Calculated properties

| Compound | Symmetry | Method | Formation energy [eV per atom] |
|---|---|---|---|
| orthorhombic Ti3CBi | Cmcm | r²SCAN | -0.6 |